compound & case & functional & remark & WBI(Si–Ge_leaving) & partial charge on the central Si from IAO population analysis [e] & leaving Ge atom charge (IAO) [e] & Wiberg bond index of the forming Si–O bond \\
\hline
TS1 for aqueous HO2⁻ oxidation of the Si-Ge bond in the SiGe cluster Si(OH)2F-GeH3 & 3 further explicit waters, etchant at 1 mol/L, multistep oxidation; at this point: Si-O forms & ωB97M-V/SMD//B3LYP-D4 & the vibrations don't confirm a saddle & 0.88 & 1.63 & 0.12 & 0.04 \\